Task: estimate the r²SCAN result for NbCo3B2 (P6/mmm, no. 191).
Answer: lattice parameter a 4.798 angstrom, unit-cell edge length c 2.923 angstrom, mass per unit volume 8.303 g/cm3 and mean nearest-neighbour (NN) spacing 2.139 angstrom

Task: estimate the r²SCAN result for Ga2STe2 (Imm2, no. 44).
Answer: lattice parameter a 4.133 angstrom, lattice parameter b 12.02 angstrom, unit-cell edge length c 5.875 angstrom, mass per unit volume 4.857 g/cm3 and mean nearest-neighbour (NN) spacing 2.396 angstrom

Q: What does PBEsol give for ordered In0.5Al0.5Te (I4/mcm, no. 140) (initial symmetry I4/mcm)?
A: The lattice parameter a is 8.322 angstrom, the unit-cell edge length c is 6.678 angstrom, the mass per unit volume is 5.701 g/cm3, the mean nearest-neighbour (NN) spacing is 2.822 angstrom and the shortest In–X distance (X any atom) is 3.339 angstrom.

In the lab, unstrained NbSe2 (1T, P-3m1) shows a = 3.53, c = 6.29 Å. In the lab, unstrained NbSe2 (hexagonal, P63/mmc) shows a density of 6.3 g/cm³ (298 K).
Task: estimate the r²SCAN+D3(BJ) result for 1T-NbSe2 (P-3m1) (+1.2% uniaxial strain along [11-20]).
Answer: lattice parameter a 3.486 angstrom, unit-cell edge length c 6.225 angstrom, mass per unit volume 6.314 g/cm3, mean nearest-neighbour (NN) spacing 2.598 angstrom, smallest first-neighbour distance of niobium 2.598 angstrom and distance from niobium to the furthest atom in its first coordination sphere 2.603 angstrom

Q: What does PBEsol give for Mn3Zn11 (Immm, no. 71) (biaxial ε∥ = -1%, (001) plane)?
A: The lattice parameter a is 2.629 angstrom, the lattice parameter b is 11.53 angstrom, the unit-cell edge length c is 12.70 angstrom, the mass per unit volume is 7.629 g/cm3, the mean nearest-neighbour (NN) spacing is 2.510 angstrom and the smallest first-neighbour distance of zinc is 2.434 angstrom.

Task: estimate the PBEsol result for Mn2Co5Pt (P4mm, no. 99) (biaxial ε∥ = +2%, (110) plane).
Answer: lattice parameter a 2.731 angstrom, unit-cell edge length c 12.76 angstrom, mass per unit volume 10.47 g/cm3, mean nearest-neighbour (NN) spacing 2.433 angstrom, smallest first-neighbour distance of manganese 2.421 angstrom and distance from manganese to the furthest atom in its first coordination sphere 3.064 angstrom

Q: What does r²SCAN give for Cd2ZnS2Se (I4mm, no. 107)?
A: The lattice parameter a is 3.869 angstrom, the unit-cell edge length c is 16.11 angstrom, the mass per unit volume is 5.968 g/cm3 and the mean nearest-neighbour (NN) spacing is 2.574 angstrom.

Q: What does r²SCAN give for FeCoNi2 (I4/mmm, no. 139) (biaxial ε∥ = -2.4%, (001) plane)?
A: The lattice parameter a is 3.398 angstrom, the unit-cell edge length c is 7.327 angstrom, the mass per unit volume is 9.116 g/cm3, the mean nearest-neighbour (NN) spacing is 2.402 angstrom, the smallest first-neighbour distance of nickel is 2.402 angstrom and the distance from nickel to the furthest atom in its first coordination sphere is 2.498 angstrom.